DFT results

With HSE06 hybrid DFT, we obtain for the Sr–C complex (Sr_Hf–C_O) in ordered Hf0.5Zr0.5O2 (Pc, #7) (polar orthorhombic phase, Hf and Zr in alternate (001) planes, charge +1, spin 1/2, on the O site with 2 Hf and 2 Zr at a mean 2.19 Å, about C1 symmetry, nucleus: Zr with 6 O at 2.03 to 2.31 Å and 1 C at 2.28 Å, 2.28 Å from the atom with the most spin) (remark: this charge is never the stable one) a ⁹¹Zr quadrupole coupling constant CQ of 64.0 MHz, an EFG asymmetry parameter η of 0.68, an atomic spin population (Voronoi partitioning) of 0.094 electrons, a site-projected net spin of s character (PAW sphere) of 0.011 electrons, an integrated p spin density inside the atomic PAW sphere of 0.006 electrons and an atomic d spin population ρd (PAW sphere) of 0.063 electrons.
Calculations on Be on Zr's site in monoclinic ZrO2 (P21/c) (charge -1, spin 1/2, about C1 symmetry, nucleus: Zr with 7 O at 2.03 to 2.29 Å, 4.25 Å from the atom with the most spin) with PBEsol on HSE06 geometries (remark: this charge is never the stable one) yield a ⁹¹Zr quadrupole coupling constant CQ of 24.7 MHz and an atomic spin population (Voronoi partitioning) of 0.009 electrons.